Simulation summary

When trigonal Mg₃Pd₄Ga₂ in P3̄m1, #164 (+1.2% (0001) biaxial strain) is calculated with HSE12, the electronic DOS in a window of about ±0.2 eV centered on the Fermi energy is 0.275 states/eV per atom and the half-trace of the in-plane stress tensor (compression negative) is 2.538 GPa.

We ran HSE06 on V4CrMn in P4/mmm (+2.4% biaxial strain in the (100) plane) and found that its electronic DOS in a window of about ±0.2 eV centered on the Fermi energy is 0.540 states/eV per atom.

When NaUSe4 in R-3m is calculated with LDA, the electronic DOS in a window of about ±0.2 eV centered on the Fermi energy is 0.993 states/eV per atom.

We ran LDA on Hf2CrMn in Fm-3m (-3% uniaxial strain along [111], other dimensions held) and found that its electronic DOS in a window of about ±0.2 eV centered on the Fermi energy is 1.451 states/eV per atom, its avg. Fermi velocity vF is 3.507 10⁵ m/s, its spin polarization ratio near the Fermi energy is -33.09 % and its maximum site-projected spin moment is 1.074 Bohr magnetons.

When MnFe3 in Pmma is calculated with r2SCAN, the electronic DOS in a window of about ±0.2 eV centered on the Fermi energy is 0.732 states/eV per atom, the spin polarization ratio near the Fermi energy is -61.24 % and the maximum site-projected spin moment is 3.606 Bohr magnetons.

We ran mBEEF on Ca2Pd3AgGa4 in P-4m2 and found that its electronic DOS in a window of about ±0.2 eV centered on the Fermi energy is 0.495 states/eV per atom.

When rhombohedral VZrCN in R3m, #160 (-1% uniaxial strain parallel to [0001]) is calculated with PBEsol, the electronic DOS in a window of about ±0.2 eV centered on the Fermi energy is 0.445 states/eV per atom, the avg. Fermi velocity vF is 4.101 10⁵ m/s, the strain-induced change in total energy is 1.349 meV/atom and the applied uniaxial stress (σ > 0 for tension) is -4.136 GPa.

We ran SCAN on Sr3SiO in Pm-3m (on the lattice of Ca3SiO) and found that its electronic DOS in a window of about ±0.2 eV centered on the Fermi energy is 0.030 states/eV per atom.